First-principles data

Crystal & Symmetry & System & Method & Magnetic moment [μB per atom] \\
\hline
Al$_{2}$PdIr$_{2}$FeTi$_{2}$ & P$\bar{4}$m2 & - & r2SCAN+SOC & 0.10 \\
Ni$_{4}$MnSc & F$\bar{4}$3m & - & r2SCAN+rVV10 & 0.93 \\
CaVZnF6 & P312 & +2.4% biaxial strain in the (0001) plane & r2SCAN & 0.33 \\
Mn$_{2}$MgP$_{2}$ & P$\bar{3}$m1 & - & HSE06 & 2.00 \\